Calculated properties

Q: What does PBE+D3(BJ) give for HgCdSeTe (space group R3m, no. 160)?
A: The V/N is 32.1 Å³/atom.

Task: estimate the optB88-vdW result for WTeMo2O12 (space group Cm, no. 8) (-1% biaxial strain in the (001) plane).
Answer: electron effective mass 1.87 m_0

Task: estimate the LDA result for anti-NiAs-type niobium nitride.
Answer: DOS near EF (about ±0.2 eV) 0.201 states/eV per atom and average Fermi velocity 4.882 10⁵ m/s

Q: What does PBE+SOC give for a sheet of AsSbSTe2 (+2% biaxial strain in its plane)?
A: The ionisation energy is 5.02 eV.